Simulation summary

Nb5MnRh4 (P4/mmm) was studied in HSE06, where its electronic density of states near the Fermi level (within about 0.2 eV) equals 0.543 states/eV per atom.
Within LAK, LiIn7 (Fm-3m) (remark: doubtful) is found to have an electronic density of states near the Fermi level (within about 0.2 eV) of 0.381 states/eV per atom.